{"formula": "ordered ZnSe0.5S0.5", "sg": "P3m1, No. 156", "case": "4/4 superlattice", "xc": "LDA", "calculated band gap [eV]": 1.3}